DFT results

Formula; Space group; System; Functional; Average Zn nearest-neighbor distance [Å]; Average Mg nearest-neighbor distance [Å]
Cd2MgZnAs2I2; Pm; 1 + 1 superlattice; DFT (PBEsol); 2.337; 2.510